Computed values

According to PBEsol + Landauer transport, P substituting for Cu at the (101)[010] symmetric tilt grain boundary in θ-CuAl<sub>2</sub> (4.34 solute atoms per nm²) (remark: the same calculation in r2SCAN missed its lab check on pure metals' clean boundaries; a lower structure of the clean boundary exists; the solute hardly binds there; the solute's site lies off the boundary plane; the solute changed the boundary's structure; may not be converged) has a specific resistance added to the clean boundary's of 0.323 fΩ m², a specific resistance of 0.961 fΩ m², a mean electron reflection probability of 49.3 % and a Landauer conductance per area of 0.5133 ×10¹⁵ S/m².
At the r²SCAN ΔSCF on HSE06 geometries level, an N atom (bonded to 1 N at 1.61 Å and 3 Si at 1.74 to 1.99 Å; 1.6 Å from the defect's centre; 4.7 Å into the amorphous Si3N4 from the interface at the metal face (0001) of Al0.25Ga0.75N) at an N dangling bond (backed by two Si) (charge +1; 3.5 Å into the amorphous Si3N4 from the interface at the metal face (0001) of Al0.25Ga0.75N) in a stack of Si<sub>3</sub>N<sub>4</sub> on polar Al<sub>0.25</sub>Ga<sub>0.75</sub>N surfaces (remark: atoms' shifts narrowly missed their lab check; one small model of the interface; includes this model's interface dipole) shows a core-level N 1s binding-energy shift (relative to the mean line inside the Al0.25Ga0.75N without the defect) of 2.91 eV.
According to B2GP-PLYP-D3(BJ)//ωB97X-D3(BJ), the gas-phase dissociative electron attachment e⁻ + Me2S → CH3SCH2 + H⁻ (parent molecule: dimethyl sulfide) (remark: not checked against measurements) has a thermochemical threshold energy at 0 K of 3.37 eV.
According to r2SCAN, a Zn atom (bonded to 5 O; to 4 O without the defect; 2.87 Å from the defect) at interstitial H (charge +1; as a hydroxyl; nearest metals Zn at 2.4 Å, In at 2.5 Å, Zn at 2.6 Å, In at 2.7 Å and Zn at 2.7 Å) in amorphous indium-zinc oxide (1:1 In:Zn) (remark: not checked against measurements; a learned potential made the glass; includes a lasting rearrangement of the glass; without the cell's charged background, about 0.2 eV higher per unit of positive charge; with the core hole its sign may differ) has an initial-state Zn 1s binding-energy shift (relative to its element's mean in the defect-free film) of -0.14 eV and an initial-state Zn 1s binding-energy shift (relative to the same atom without the defect) of 0.07 eV.
At the r²SCAN+rVV10 level, t-phase (P42/nmc) Hf<sub>0.5</sub>Zr<sub>0.5</sub>O<sub>2</sub> with an uncompensated O-vacancy concentration of 1.56% of O sites (clamped to the polar phase's (001) plane at 0% biaxial strain, in its own lowest orientation, one quasi-random Hf16Zr16O63 cell) shows a density of 8.257 g/cm³ and an effective polar phonon frequency of 166 cm-1.
According to r2SCAN, O at a vacancy trap site in Pt (No. 225) (O next to 3 Pt, including the vacancy's formation, O taken from H2O with release of H2) (remark: not checked against measurements; run without spin, though r2SCAN would give the crystal moments) has a solution energy (without zero-point energy) of 3.54 eV and a solution energy (with zero-point energy) of 3.33 eV.
At the harmonic transition-state theory on rev-vdW-DF2 level, the reaction Hf(N(CH3)2)2* → Hf(N(CH3)2)* + N(CH3)2* on Si-terminated HfSi(210) (axes b < c < a) (remark: this method missed its lab check on barriers; the saddle has no imaginary mode on a rigid slab) shows a log10 of the forward rate constant in s⁻¹ (200 °C) of -2.5, a log10 of the forward rate constant in s⁻¹ (300 °C) of 0.3, a log10 of the forward rate constant in s⁻¹ (400 °C) of 2.3 and a log10 of the backward rate constant in s⁻¹ (300 °C, per site at unit coverages) of 9.0.
According to HSEsol, a vacant aluminum site paired with hydrogen at an interstitial site in α-Al<sub>2</sub>O<sub>3</sub> (in its lowest form at each charge) (remark: not checked against measurements) has a transition level above valence band (-1/-2) of 1.72 eV, a pressure coefficient of the transition level's height above the valence band (-1/-2) of 4 meV/GPa and a pressure coefficient of the transition level's depth below the conduction band (-1/-2) of 46 meV/GPa.
At the optB88-vdW//rev-vdW-DF2 level, splitting of chemisorbed CH<sub>3</sub>CH into adsorbed CH<sub>3</sub>C and a hydrogen adatom on Si-terminated Mo<sub>5</sub>Si<sub>3</sub>(110) (remark: not checked against measurements) shows a reaction energy (each species adsorbed separately) of -0.31 eV.
According to rev-vdW-DF2, C substituting for one Si atom at a depth of 2.8 Å in Si/Ti-terminated C54-TiSi<sub>2</sub>(131) (axes a < b < c, C relaxes off the site) (remark: this method missed its lab check on pure metals) has a substitution energy (C taken from gaseous CH4 minus 2 H2, Si returned to solid Si) of 3.74 eV and a segregation energy (from the like site 4.6 Å deep, negative if this site is favored) of -0.34 eV.
According to PBEsol ΔSCF on r²SCAN+rVV10 geometries, a C atom (in C2H5; bonded to 2 H and C, and to 2 Mo of the surface) of reacted GaEt3 (split into C4H10Ga (on O) and C2H5 (on Mo)) on O-covered Mo(110) (0.50 ML, threefold sites, 2×1) (coverage 0.89 per nm²) (remark: not checked against measurements; other products may be lower) has a core-level C 1s binding-energy shift (relative to C bonded to 2 H, C and Ga in gaseous GaEt3, after adding the adsorbate-free surface's work function) of -0.70 eV.
At the RPBE//rev-vdW-DF2 level, c-CH(O)CH<sub>2</sub>CH<sub>2</sub>CHCHCH<sub>2</sub>CH<sub>2</sub>CH/Cu(111) (remark: the same calculation in rev-vdW-DF2 missed its lab check) shows a formation energy (against H2O(g), CH4(g) and H2(g)) of 10.90 eV.
At the r²SCAN+rVV10//rev-vdW-DF2 level, the conversion of adsorbed AlH(CH<sub>3</sub>)<sub>2</sub> and adsorbed ScCl<sub>3</sub> into adsorbed AlH(CH<sub>3</sub>)<sub>2</sub>Cl and adsorbed ScCl<sub>2</sub> on Al/Sc-terminated Al<sub>3</sub>Sc(111) (remark: this method puts whole depositions too far uphill) shows a reaction energy (each species adsorbed separately) of 0.80 eV.
According to transition-state theory on rev-vdW-DF2//r²SCAN+rVV10, MoCl5 adsorbed on a full inhibitor layer of 1,2,4-triazole (bound by triazole + OH* → C2H2N3* + H2O; 3.4 per nm²) on OH-terminated amorphous SiO<sub>2</sub> (4.1 OH nm⁻²) (1.45 nm² cell, gas at 10 Pa) (remark: not checked against measurements; one patch of a glass that a learned potential made; the slab has a lower form; with estimated vibrations) has a log10 of the equilibrium fractional coverage by the intact molecule, ignoring reactions (400 °C) of -5.0.
According to PBEsol, the band of the rock of CH3 bonded to Si (mixed with the antisymmetric Si-C stretch of CH3 bonded to Si; the 2nd highest in wavenumber of 3 such; 2 modes per cell) at the reacting site after the step O-H* + SiMe3(NMe2) → O-SiMe3* + HNMe2 on 4H-SiC(0001) slab with one OH adsorbed on every first-layer Si atom (1.0 nm² cell) (remark: not checked against measurements; an idealized termination; the product may have lower forms; rough, from few k-points) has an infrared intensity (per cell, summed over both in-plane directions) of 84 km/mol.
According to r²SCAN+rVV10 on rescaled rev-vdW-DF2 geometries, a substitutional Br impurity at a lattice site 2.4 Å beneath the (111) surface of Al (Br relaxes off the site) (remark: the same calculation in rev-vdW-DF2 missed its lab check on pure metals; a whole plane shifted sideways, so it may depend on the slab's size) has a substitution energy (Br taken from gaseous HBr minus ½ H2, Al returned to solid Al) of 2.13 eV and a segregation energy (from the like site 4.7 Å deep, negative if this site is favored) of -0.41 eV.